Simulation summary

Q: What does PBEsol+DMFT give for As₂FeIrRb (I-4m2, No. 119)?
A: The calculated band gap is 0.0 eV.

Q: What does r²SCAN give for AuCdRhY (Pmmm, No. 47)?
A: The formation energy is -0.6 eV/atom.

Q: What does r²SCAN give for Cu₆TaVZn₄ (I4/mmm, No. 139) (at a pressure of 15 GPa) (remark: without LO-TO splitting)?
A: The highest zone-center phonon is 318 cm-1.

Task: estimate the vdW-DF-cx result for cesium zirconium chloride (P-3m1, No. 164) (uniaxial strain ε = +1% along [1-100]).
Answer: energy relative to the unstrained cell 0.157 meV/atom and uniaxial stress, positive in tension 0.275 GPa

Q: What does HSE give for CaAu4Sb (F-43m)?
A: The volume is 21 Å³/atom.

Task: estimate the GGA-PBEsol result for Cu₂LiY₃ (P4/mmm, No. 123) (same cell size and shape as Y₃PdCu₂).
Answer: resistivity times mean free path, ρλ (along c) 16.89 10⁻¹⁶ Ω m²

Q: What does r²SCAN give for GeHf (Cmcm, No. 63)?
A: The density of states within about 0.2 eV of the Fermi level is 0.321 states/eV per atom, the Drude plasma energy (mean over directions) is 3.786 eV, the resistivity times mean free path, ρλ (mean over directions) is 21.04 10⁻¹⁶ Ω m² and the energy relative to the Fm-3m structure is 16.12 meV/atom.

Q: What does TPSS give for C₂MoV₂ (R-3m, No. 166) (same cell size and shape as TiV₂C₂)?
A: The density of states within about 0.2 eV of the Fermi level is 0.743 states/eV per atom.

Task: estimate the r²SCAN result for Y2AlGaW2O12 (P-3) (on the lattice of Sc2AlGaW2O12) (remark: without LO-TO splitting).
Answer: highest zone-center phonon 921 cm-1

Q: What does rVV10 give for Cl₃LiZn (Cmc2₁, No. 36)?
A: The lattice constant a is 3.696 Å, the lattice constant b is 19.17 Å, the lattice constant c is 6.144 Å, the density is 2.727 g/cm³ and the mean distance to the nearest neighbour is 2.317 Å.

Q: What does GGA-PBEsol give for ordered Hf₀.₅Ti₀.₅O₂ (I4₁md, No. 109) (remark: without LO-TO splitting)?
A: The highest zone-center phonon is 798 cm-1.

Q: What does r²SCAN give for AlB2-type HfB2 (P6/mmm)?
A: The lattice constant a is 3.136 Å, the lattice constant c is 3.480 Å, the density is 11.21 g/cm³ and the mean distance to the nearest neighbour is 2.044 Å.
In experiments on it, a = 3.137, c = 3.468 Å (AlB2 type, polycrystal, X-ray diffraction) and the density is 11.21 g/cm³.

Task: estimate the AM05 result for CaClI₃Rb₂ (Immm, No. 71) (remark: doubtful: it includes the strain energy of another functional's geometry).
Answer: formation energy -1.7 eV/atom

Task: estimate the r²SCAN result for InPd₆Ti (P4/mmm, No. 123).
Answer: density of states within about 0.2 eV of the Fermi level 0.386 states/eV per atom

Q: What does r²SCAN give for IrRbTe₂ (P-3m1, No. 164)?
A: The electron effective mass is 0.31 m_e.

Q: What does DFT-LDA give for CuNiRuTa (Pmmm, No. 47) ((001)-plane biaxial strain: -1.6%)?
A: The density of states within about 0.2 eV of the Fermi level is 0.180 states/eV per atom, the mean Fermi velocity is 4.317 10⁵ m/s, the energy relative to the unstrained cell is 9.897 meV/atom and the mean in-plane stress, positive in tension is -7.927 GPa.